Relaxed structures from a DFT study of interstitial H near the interface of SiO2 on Si(001) (model 2)

They can include metastable forms and reference structures, such as a clean host or a free molecule. Learned potentials proposed many of the starting structures, and made any amorphous part.

A periodic cell (H7O84Si167, charge +1), relaxed in r2SCAN:
258
Lattice="12.1738 0 0 0 12.1738 0 0.0833 -0.0539 29.9199" pbc="T T T"
H 12.123 8.175 0.058
Si 9.065 6.948 0.208
Si 7.022 10.743 0.538
Si 4.107 5.245 0.666
O 7.847 7.931 0.663
Si 0.929 0.404 0.815
O 8.6 5.573 0.927
H 3.518 1.226 1.125
Si 10.056 3.005 1.085
O 3.864 6.796 1.058
Si 11.161 7.752 1.09
O 2.039 11.418 1.143
Si 4.904 1.754 1.219
Si 0.02 4.093 1.214
Si 10.905 11.64 1.258
Si 7.311 8.839 1.938
O 2.98 9.096 1.886
Si 6.141 0.049 2.211
Si 8.729 4.586 2.227
Si 1.127 2.331 2.295
Si 4.731 3.754 2.369
Si 3.536 7.646 2.412
Si 9.915 1.147 2.479
Si 12.049 6.063 2.461
Si 10.989 9.651 2.464
Si 2.508 10.56 2.453
Si 6.733 4.269 3.531
Si 5.582 7.998 3.505
Si 7.923 0.658 3.632
Si 9.027 9.185 3.618
Si 4.348 11.493 3.613
Si 2.95 3.002 3.678
Si 1.789 6.672 3.701
Si 10.267 5.453 3.818
Si 0.63 10.219 3.828
Si 11.641 1.809 3.873
Si 6.123 6.123 4.893
Si 3.671 1.16 4.973
Si 7.301 2.474 4.987
Si 2.385 4.836 5.049
Si 9.632 7.346 5.041
Si 4.931 9.71 5.015
Si 8.485 10.99 5.014
Si 0.042 12.103 5.128
Si 10.964 3.651 5.157
Si 1.216 8.426 5.167
Si 5.48 1.827 6.347
Si 4.285 5.477 6.305
Si 1.888 0.56 6.416
Si 9.103 3.029 6.424
Si 7.849 6.702 6.401
Si 11.493 7.884 6.43
Si 3.096 9.091 6.403
Si 6.697 10.357 6.402
Si 10.327 11.536 6.401
Si 0.61 4.268 6.483
Si 6.088 0.009 7.736
Si 4.876 3.658 7.712
Si 3.675 7.269 7.745
Si 9.729 1.188 7.761
Si 1.244 2.397 7.767
Si 8.493 4.871 7.76
Si 12.134 6.086 7.816
Si 7.273 8.529 7.766
Si 10.928 9.725 7.779
Si 2.476 10.917 7.774
Si 7.91 0.578 9.113
Si 11.576 1.777 9.112
Si 3.062 3.037 9.111
Si 6.682 4.248 9.122
Si 1.826 6.712 9.117
Si 5.459 7.915 9.132
Si 9.099 9.118 9.125
Si 0.61 10.332 9.111
Si 4.286 11.57 9.121
Si 10.309 5.459 9.152
Si 3.661 1.205 10.49
Si 7.286 2.39 10.461
Si 10.937 3.597 10.459
Si 2.436 4.872 10.453
Si 6.095 6.097 10.476
Si 9.716 7.314 10.489
Si 1.214 8.532 10.501
Si 4.864 9.755 10.492
Si 8.515 10.94 10.497
Si 12.182 12.134 10.505
Si 9.115 2.955 11.812
Si 0.595 4.249 11.781
Si 4.268 5.482 11.815
Si 11.533 7.939 11.848
Si 1.847 0.567 11.865
Si 5.483 1.794 11.86
Si 7.905 6.72 11.859
Si 3.03 9.19 11.859
Si 6.684 10.359 11.857
Si 10.351 11.512 11.87
Si 1.232 2.439 13.132
Si 8.51 4.816 13.097
Si 12.109 6.067 13.12
Si 3.663 7.334 13.132
Si 9.704 1.142 13.222
Si 4.902 3.659 13.172
Si 7.344 8.583 13.235
Si 10.963 9.725 13.31
Si 2.413 10.947 13.338
Si 6.034 12.137 13.262
Si 1.774 6.751 14.375
Si 11.593 1.802 14.463
Si 3.075 3.029 14.479
Si 6.752 4.241 14.528
Si 10.28 5.417 14.476
Si 5.478 7.963 14.527
Si 7.863 0.521 14.613
Si 9.134 9.169 14.711
Si 0.576 10.357 14.75
Si 4.253 11.519 14.724
Si 2.512 4.964 15.661
Si 10.982 3.602 15.811
Si 6.43 6.196 15.791
Si 3.641 1.28 15.949
Si 7.407 2.442 15.89
Si 9.44 7.121 15.866
Si 12.129 0.137 16.018
Si 1.126 8.372 15.963
Si 4.857 9.625 16.11
Si 8.483 10.985 16.167
O 7.897 6.669 16.442
Si 4.224 6.202 16.768
Si 0.626 4.49 16.999
Si 5.528 1.99 17.179
Si 9.365 2.598 17.231
Si 11.49 7.294 17.155
Si 10.097 0.262 17.271
Si 1.779 0.882 17.341
Si 3.176 8.332 17.251
O 12.156 5.871 17.636
Si 6.731 9.988 17.555
O 5.192 3.406 17.98
H 2.16 11.935 18.238
O 5.931 0.926 18.332
H 3.84 5.564 18.25
Si 1.396 2.93 18.546
O 11.291 8.092 18.544
O 9.156 3.361 18.694
Si 4.211 4.198 18.943
O 2.998 8.464 18.879
Si 5.991 11.639 19.031
O 2.828 3.462 19.222
O 9.848 10.158 19.222
O 8.782 7.84 19.434
Si 7.225 8.372 19.36
Si 10.462 11.642 19.432
O 6.21 7.075 19.487
Si 10.194 8.634 19.579
O 4.508 11.345 19.62
O 0.341 2.844 19.767
O 12.034 11.646 19.879
O 4.928 4.84 20.204
Si 8.883 3.209 20.292
O 7.045 11.706 20.261
O 7.851 1.99 20.521
Si 2.914 8.29 20.494
H 6.97 9.168 20.582
O 9.624 0.094 20.67
Si 5.38 6.34 20.692
O 2.308 -0.014 20.8
O 1.407 7.903 20.922
Si 8.091 0.478 21.047
O 8.218 4.515 20.987
O 4.02 7.182 20.97
O 10.929 8.624 21.006
Si 3.64 11.238 20.979
O 10.263 2.873 21.061
Si 11.854 2.705 21.236
O 3.258 9.689 21.202
Si 0.735 12.059 21.195
Si 12.171 7.877 21.732
O 0.151 1.267 21.796
O 11.717 6.331 21.794
O 6.321 6.026 21.969
O 4.541 11.699 22.225
O 0.166 3.822 22.274
Si 7.343 4.8 22.34
O 0.655 10.919 22.305
H 7.901 0.347 22.491
O 6.572 3.433 22.765
Si 12.027 5.252 22.945
O 0.105 8.585 23.193
O 8.262 5.229 23.601
Si 12.217 10.164 23.582
O 4.963 1.564 23.731
O 1.165 5.768 23.707
Si 4.59 -0.002 23.77
O 10.71 10.72 23.794
O 10.831 5.254 24.01
Si 6.104 2.631 24.103
O 3.133 11.902 24.418
Si 9.44 4.769 24.627
O 5.707 11.388 24.615
O 9.541 3.155 24.726
O 7.325 1.833 24.82
O 8.2 10.624 24.76
O 6.314 8.866 24.944
O 0.967 10.456 24.883
O 3.239 5.208 25.018
O 5.613 6.333 24.96
Si 9.72 11.076 25.027
O 5.48 3.721 25.104
O 9.66 0.519 25.226
Si 1.654 5.392 25.189
Si 6.721 10.378 25.343
Si 8.827 1.895 25.441
Si 4.742 5.084 25.514
Si 2.388 10.96 25.497
O 0.972 3.967 25.602
Si 6.053 7.588 25.88
O 3.326 9.699 25.879
O 9.225 5.442 26.085
O 1.275 6.614 26.187
O 10.296 10.162 26.227
O 2.917 2.451 26.54
O 7.394 7.237 26.709
O 0.453 1.546 26.812
Si 1.38 2.899 26.761
O 4.864 7.895 26.933
O 2.147 11.741 26.887
O 8.755 2.215 27.02
O 6.666 10.529 26.973
O 4.729 5.155 27.129
H 3.622 2.626 27.172
Si 8.287 6.017 27.275
Si 3.736 8.985 27.285
O 12.017 8.494 27.493
Si 1.091 7.422 27.583
Si 11.123 9.863 27.573
Si 0.897 0.221 27.669
O 7.308 4.809 27.758
O 11.998 11.202 27.846
O 2.427 8.285 27.921
O 5.437 2.91 28.081
O 1.152 3.682 28.14
Si 5.775 4.502 28.159
O 5.502 0.286 28.262
O 4.417 10.043 28.318
Si 5.83 10.859 28.353
O 9.28 0.14 28.492
Si 8.87 1.708 28.536
O 9.155 6.589 28.522
O 0.918 6.269 28.726
O 10.002 9.774 28.765
Si 5.861 1.665 29.043
O 1.267 0.736 29.165
O 7.455 1.806 29.305
Si 1.313 4.78 29.293
O 9.874 2.639 29.395
O 5.497 5.118 29.618
Si 9.389 11.084 29.583
O 2.882 4.717 29.751

A periodic cell (H7O84Si167, net moment 1 μB), relaxed in r2SCAN:
258
Lattice="12.1738 0 0 0 12.1738 0 0.0833 -0.0539 29.9199" pbc="T T T"
H 12.132 8.187 0.048
Si 9.078 6.959 0.198
Si 7.033 10.757 0.531
Si 4.113 5.254 0.659
O 7.859 7.941 0.652
Si 0.94 0.417 0.81
O 8.614 5.583 0.915
O 3.859 6.804 1.047
H 3.532 1.24 1.104
Si 10.071 3.018 1.091
Si 11.172 7.764 1.083
O 2.049 11.43 1.134
Si 4.917 1.769 1.211
Si 0.034 4.107 1.214
Si 10.915 11.653 1.25
Si 7.321 8.849 1.928
O 2.989 9.106 1.876
Si 6.151 0.062 2.204
Si 8.739 4.601 2.221
Si 1.139 2.342 2.291
Si 4.74 3.766 2.363
Si 3.542 7.656 2.405
Si 2.517 10.571 2.446
Si 9.926 1.157 2.477
Si 12.06 6.077 2.457
Si 10.999 9.664 2.455
Si 6.743 4.28 3.524
Si 5.591 8.005 3.494
Si 7.933 0.668 3.628
Si 9.036 9.196 3.608
Si 4.357 11.502 3.606
Si 2.962 3.01 3.673
Si 1.8 6.682 3.697
Si 10.277 5.467 3.812
Si 0.64 10.229 3.819
Si 11.652 1.819 3.868
Si 6.131 6.131 4.886
Si 3.681 1.167 4.969
Si 7.311 2.485 4.981
Si 2.394 4.843 5.042
Si 9.642 7.358 5.033
Si 4.942 9.718 5.006
Si 8.494 10.999 5.008
Si 10.974 3.662 5.149
Si 0.052 12.112 5.121
Si 1.225 8.436 5.159
Si 5.491 1.833 6.343
Si 4.293 5.483 6.299
Si 1.897 0.567 6.411
Si 9.114 3.039 6.418
Si 7.859 6.71 6.391
Si 11.504 7.891 6.423
Si 3.106 9.098 6.394
Si 6.707 10.362 6.395
Si 10.338 11.544 6.394
Si 0.62 4.275 6.477
Si 6.099 0.013 7.731
Si 4.882 3.662 7.707
Si 3.681 7.274 7.737
Si 9.741 1.197 7.753
Si 1.251 2.402 7.763
Si 8.504 4.883 7.752
Si 12.146 6.093 7.808
Si 7.281 8.532 7.758
Si 10.94 9.732 7.77
Si 2.485 10.922 7.766
Si 7.926 0.584 9.103
Si 11.586 1.78 9.112
Si 3.066 3.04 9.108
Si 6.69 4.261 9.109
Si 10.324 5.461 9.144
Si 1.834 6.718 9.115
Si 5.465 7.92 9.123
Si 9.113 9.117 9.112
Si 0.622 10.334 9.106
Si 4.294 11.574 9.111
Si 7.297 2.404 10.442
Si 3.668 1.204 10.483
Si 10.947 3.601 10.459
Si 2.44 4.875 10.451
Si 6.094 6.103 10.469
Si 9.735 7.316 10.48
Si 1.224 8.538 10.5
Si 4.868 9.759 10.482
Si 8.532 10.939 10.479
Si 12.196 12.133 10.504
Si 5.492 1.817 11.835
Si 9.118 2.959 11.805
Si 0.602 4.249 11.787
Si 4.265 5.489 11.814
Si 7.915 6.725 11.832
Si 6.696 10.37 11.827
Si 1.861 0.56 11.87
Si 11.55 7.932 11.853
Si 3.041 9.19 11.861
Si 10.367 11.488 11.864
Si 1.25 2.434 13.132
Si 8.497 4.824 13.082
Si 12.12 6.064 13.136
Si 3.662 7.337 13.141
Si 6.059 -0.012 13.217
Si 9.707 1.122 13.193
Si 4.897 3.662 13.167
Si 7.351 8.596 13.195
Si 10.99 9.71 13.328
Si 2.436 10.942 13.353
Si 11.596 1.763 14.422
Si 1.788 6.732 14.406
Si 3.078 3.039 14.497
Si 6.734 4.27 14.517
Si 10.262 5.419 14.461
Si 5.507 7.952 14.481
Si 7.871 0.521 14.596
Si 9.124 9.163 14.688
Si 4.299 11.561 14.696
Si 0.612 10.328 14.793
Si 10.957 3.56 15.738
Si 2.524 4.963 15.708
Si 7.396 2.452 15.85
Si 6.33 6.207 15.801
Si 9.358 7.112 15.855
Si 12.151 0.134 16.011
Si 3.675 1.297 15.964
Si 1.094 8.305 16.015
Si 4.998 9.671 15.97
Si 8.491 10.98 16.154
O 7.834 6.654 16.433
Si 0.568 4.439 16.932
Si 4.252 5.957 17.044
Si 11.39 7.239 17.121
Si 10.106 0.269 17.247
Si 5.583 1.969 17.212
Si 9.354 2.591 17.177
Si 1.797 0.894 17.332
O 11.929 5.749 17.525
Si 6.756 9.927 17.542
Si 2.686 7.614 17.729
O 6.071 0.78 18.195
O 5.353 3.252 18.188
H 2.166 11.937 18.22
H 1.818 6.579 18.376
Si 1.446 2.975 18.501
O 9.158 3.366 18.637
O 11.294 7.976 18.562
Si 4.276 4.342 18.716
O 2.884 3.559 19.022
O 3.092 8.588 19.001
Si 6.03 11.572 19.016
O 9.944 10.135 19.142
Si 7.244 8.361 19.365
Si 10.502 11.634 19.398
O 6.237 7.075 19.504
O 8.805 7.855 19.497
Si 10.236 8.618 19.576
O 4.538 11.388 19.631
O 0.467 2.888 19.791
O 12.071 11.671 19.859
O 4.813 4.929 20.127
Si 8.912 3.189 20.233
O 7.076 11.668 20.256
O 7.902 1.954 20.471
Si 2.989 8.366 20.613
H 6.962 9.192 20.558
O 9.653 0.031 20.659
Si 5.367 6.34 20.682
O 2.333 0.023 20.808
Si 8.126 0.449 21.018
O 10.312 2.857 20.968
O 8.252 4.479 20.964
O 1.476 7.964 21.023
O 10.988 8.671 20.997
Si 3.683 11.305 20.996
O 4.098 7.272 21.09
Si 11.897 2.726 21.206
Si 0.758 12.085 21.181
O 3.319 9.77 21.322
O 0.168 1.286 21.79
O 11.744 6.372 21.796
Si 12.206 7.918 21.755
O 6.321 5.965 21.943
O 4.588 11.825 22.221
O 0.136 3.84 22.284
Si 7.362 4.767 22.302
O 0.665 10.941 22.294
H 7.936 0.351 22.467
O 6.617 3.391 22.754
Si 12.035 5.279 22.939
O 0.09 8.617 23.226
O 8.274 5.218 23.568
Si 12.223 10.202 23.576
O 1.181 5.777 23.705
Si 4.604 0.049 23.781
O 4.956 1.616 23.823
O 10.72 10.769 23.788
O 10.842 5.301 24.012
Si 6.14 2.654 24.118
O 3.143 11.918 24.409
Si 9.45 4.792 24.605
O 5.714 11.419 24.622
O 9.572 3.178 24.723
O 7.353 1.848 24.843
O 8.214 10.67 24.766
O 6.337 8.903 24.947
O 0.968 10.498 24.883
O 3.263 5.206 25.009
O 5.613 6.387 24.951
Si 9.738 11.109 25.027
O 5.556 3.785 25.101
O 9.693 0.548 25.249
Si 1.678 5.4 25.18
Si 6.736 10.417 25.344
Si 8.859 1.924 25.447
Si 4.77 5.121 25.501
Si 2.397 10.982 25.487
O 0.996 3.976 25.599
Si 6.066 7.627 25.88
O 3.327 9.713 25.871
O 9.219 5.465 26.063
O 1.307 6.62 26.186
O 10.313 10.176 26.216
O 2.93 2.456 26.569
O 7.403 7.263 26.711
O 0.468 1.557 26.805
Si 1.393 2.912 26.763
O 4.883 7.933 26.939
O 2.168 11.756 26.885
O 8.793 2.254 27.025
O 6.681 10.557 26.976
O 4.747 5.188 27.119
H 3.641 2.67 27.184
Si 8.297 6.038 27.264
Si 3.744 9.013 27.281
O 12.033 8.505 27.482
Si 1.109 7.435 27.575
Si 11.139 9.875 27.561
Si 0.915 0.234 27.663
O 7.322 4.832 27.759
O 12.016 11.213 27.839
O 2.44 8.304 27.921
O 5.447 2.937 28.074
O 1.141 3.697 28.138
Si 5.787 4.529 28.151
O 5.516 0.314 28.257
O 4.42 10.079 28.311
Si 5.839 10.886 28.351
O 9.288 0.159 28.486
Si 8.89 1.73 28.534
O 9.173 6.604 28.51
O 0.934 6.285 28.722
O 10.016 9.791 28.753
Si 5.875 1.692 29.036
O 1.278 0.75 29.159
O 7.47 1.835 29.294
Si 1.32 4.793 29.289
O 9.896 2.65 29.401
O 5.505 5.138 29.613
Si 9.4 11.099 29.573
O 2.894 4.72 29.735

A periodic cell (H7O84Si167, charge +1), relaxed in r2SCAN:
258
Lattice="12.1738 0 0 0 12.1738 0 0.0833 -0.0539 29.9199" pbc="T T T"
H 12.132 8.182 0.058
Si 9.072 6.953 0.203
Si 7.027 10.753 0.534
Si 4.109 5.251 0.668
O 7.856 7.939 0.657
Si 0.936 0.41 0.817
O 8.606 5.581 0.927
H 3.528 1.232 1.119
Si 10.065 3.011 1.088
O 3.863 6.801 1.058
Si 11.167 7.757 1.087
O 2.045 11.425 1.145
Si 4.912 1.764 1.218
Si 0.028 4.099 1.215
Si 10.909 11.646 1.254
Si 7.317 8.846 1.932
O 2.986 9.101 1.889
Si 6.148 0.056 2.209
Si 8.734 4.592 2.226
Si 1.134 2.336 2.297
Si 4.735 3.76 2.371
Si 3.54 7.65 2.414
Si 9.922 1.152 2.48
Si 12.054 6.068 2.461
Si 10.994 9.657 2.461
Si 2.514 10.565 2.454
Si 6.739 4.271 3.531
Si 5.59 7.999 3.502
Si 7.93 0.661 3.633
Si 9.033 9.188 3.616
Si 4.356 11.496 3.613
Si 2.956 3.004 3.68
Si 1.795 6.674 3.702
Si 10.273 5.456 3.818
Si 0.635 10.221 3.826
Si 11.648 1.811 3.874
Si 6.13 6.124 4.893
Si 3.678 1.161 4.974
Si 7.308 2.476 4.988
Si 9.637 7.348 5.04
Si 4.94 9.711 5.013
Si 8.493 10.992 5.015
Si 2.39 4.837 5.05
Si 0.049 12.104 5.128
Si 10.97 3.653 5.157
Si 1.221 8.427 5.166
Si 5.487 1.826 6.348
Si 4.291 5.476 6.305
Si 1.896 0.558 6.416
Si 9.11 3.029 6.426
Si 7.857 6.699 6.402
Si 11.499 7.882 6.429
Si 3.104 9.089 6.4
Si 6.706 10.354 6.402
Si 10.336 11.536 6.402
Si 0.615 4.268 6.485
Si 6.095 0.005 7.735
Si 4.882 3.656 7.713
Si 3.68 7.266 7.744
Si 9.739 1.188 7.763
Si 1.251 2.394 7.767
Si 8.5 4.869 7.763
Si 12.139 6.086 7.818
Si 7.281 8.524 7.768
Si 10.936 9.721 7.778
Si 2.483 10.912 7.772
Si 7.919 0.573 9.109
Si 11.588 1.774 9.117
Si 3.068 3.033 9.112
Si 6.687 4.245 9.123
Si 1.833 6.708 9.119
Si 5.465 7.91 9.132
Si 9.111 9.111 9.127
Si 0.62 10.322 9.111
Si 4.293 11.562 9.118
Si 10.316 5.455 9.158
Si 3.667 1.195 10.484
Si 7.293 2.384 10.458
Si 10.951 3.595 10.466
Si 2.441 4.868 10.455
Si 6.099 6.094 10.479
Si 9.725 7.309 10.498
Si 1.225 8.526 10.506
Si 4.872 9.747 10.493
Si 8.52 10.934 10.492
Si 12.189 12.122 10.503
Si 9.125 2.944 11.806
Si 0.61 4.245 11.797
Si 4.271 5.473 11.816
Si 1.855 0.552 11.86
Si 5.488 1.78 11.852
Si 7.907 6.723 11.861
Si 11.55 7.926 11.858
Si 3.045 9.177 11.866
Si 6.694 10.351 11.854
Si 10.354 11.501 11.865
Si 1.239 2.416 13.131
Si 8.524 4.813 13.078
Si 3.689 7.327 13.147
Si 9.705 1.126 13.218
Si 4.902 3.64 13.161
Si 12.139 6.066 13.151
Si 7.344 8.587 13.248
Si 10.959 9.713 13.307
Si 2.428 10.937 13.342
Si 6.044 12.126 13.258
Si 1.823 6.738 14.413
Si 11.592 1.786 14.455
Si 3.086 2.988 14.474
Si 6.761 4.227 14.49
Si 10.285 5.409 14.471
Si 5.497 7.94 14.544
Si 7.866 0.507 14.614
Si 9.139 9.154 14.721
Si 0.569 10.368 14.734
Si 4.266 11.519 14.731
Si 2.514 4.91 15.664
Si 10.963 3.583 15.793
Si 6.414 6.16 15.775
Si 7.397 2.44 15.867
Si 9.422 7.091 15.873
Si 12.127 0.134 16.022
Si 3.664 1.27 15.986
Si 1.068 8.373 15.957
Si 4.898 9.619 16.115
Si 8.487 10.968 16.173
O 7.891 6.613 16.439
Si 4.367 5.655 16.946
Si 0.608 4.444 16.971
Si 5.587 1.923 17.225
Si 9.346 2.589 17.209
Si 11.466 7.258 17.168
Si 10.09 0.259 17.271
Si 1.779 0.869 17.347
H 3.727 7.091 17.259
Si 3.044 8.626 17.293
O 12.167 5.844 17.603
Si 6.77 9.909 17.574
O 6.12 0.727 18.172
H 2.151 11.9 18.224
O 5.327 3.16 18.261
Si 1.422 2.939 18.535
O 11.322 8.038 18.574
O 9.127 3.356 18.666
Si 4.264 4.25 18.8
O 2.945 8.657 18.908
Si 6.038 11.551 19.046
O 2.852 3.52 19.097
O 9.888 10.136 19.18
Si 7.263 8.32 19.354
Si 10.475 11.629 19.426
O 6.238 7.04 19.451
O 8.823 7.81 19.458
Si 10.225 8.622 19.588
O 4.522 11.403 19.617
O 0.398 2.868 19.784
O 12.047 11.652 19.875
O 4.804 4.914 20.157
Si 8.87 3.193 20.265
O 7.057 11.658 20.301
O 7.863 1.954 20.503
Si 2.924 8.389 20.53
H 6.988 9.123 20.568
O 9.633 0.05 20.676
Si 5.355 6.352 20.651
O 2.31 0.04 20.794
O 4.059 7.297 20.926
O 10.269 2.872 21.005
O 8.198 4.492 20.967
O 1.431 7.963 20.953
O 10.953 8.662 21.017
Si 3.657 11.318 20.985
Si 8.105 0.452 21.056
Si 11.856 2.723 21.223
Si 0.738 12.085 21.193
O 3.274 9.774 21.253
O 0.134 1.282 21.794
O 11.742 6.364 21.789
Si 12.189 7.912 21.751
O 6.291 6.013 21.931
O 4.559 11.798 22.22
O 0.129 3.84 22.28
Si 7.32 4.798 22.313
O 0.671 10.944 22.306
H 7.926 0.35 22.504
O 6.562 3.432 22.762
Si 12.02 5.276 22.943
O 0.11 8.614 23.213
O 8.247 5.24 23.568
Si 12.223 10.197 23.585
O 1.163 5.776 23.71
Si 4.592 0.038 23.781
O 4.945 1.606 23.794
O 10.715 10.753 23.788
O 10.813 5.303 23.996
Si 6.11 2.659 24.12
O 3.134 11.913 24.413
Si 9.424 4.798 24.604
O 5.711 11.41 24.608
O 9.544 3.183 24.712
O 7.334 1.855 24.827
O 8.206 10.656 24.764
O 6.323 8.893 24.947
O 0.964 10.489 24.891
O 3.245 5.221 25.015
O 5.611 6.368 24.963
Si 9.727 11.105 25.025
O 5.514 3.765 25.12
O 9.673 0.548 25.224
Si 1.66 5.401 25.189
Si 6.726 10.406 25.342
Si 8.839 1.923 25.437
Si 4.749 5.115 25.518
Si 2.391 10.979 25.498
O 0.979 3.976 25.601
Si 6.056 7.618 25.886
O 3.323 9.712 25.877
O 9.202 5.467 26.062
O 1.282 6.622 26.189
O 10.307 10.185 26.22
O 2.923 2.461 26.546
O 7.393 7.265 26.721
O 0.459 1.556 26.814
Si 1.386 2.91 26.762
O 4.869 7.923 26.939
O 2.159 11.758 26.891
O 8.779 2.243 27.018
O 6.667 10.555 26.972
O 4.727 5.183 27.134
H 3.63 2.647 27.173
Si 8.283 6.035 27.27
Si 3.735 9.006 27.287
O 12.019 8.504 27.489
Si 1.095 7.434 27.582
Si 11.13 9.876 27.566
Si 0.906 0.233 27.672
O 7.307 4.827 27.757
O 12.009 11.211 27.849
O 2.428 8.302 27.923
O 5.434 2.93 28.081
O 1.151 3.694 28.14
Si 5.774 4.523 28.158
O 5.505 0.307 28.262
O 4.413 10.07 28.318
Si 5.83 10.88 28.352
O 9.282 0.155 28.488
Si 8.88 1.726 28.53
O 9.163 6.593 28.516
O 0.925 6.281 28.728
O 10.005 9.788 28.757
Si 5.867 1.686 29.04
O 1.273 0.747 29.168
O 7.461 1.83 29.293
Si 1.317 4.79 29.293
O 9.885 2.647 29.398
O 5.502 5.129 29.623
Si 9.393 11.097 29.576
O 2.887 4.721 29.75
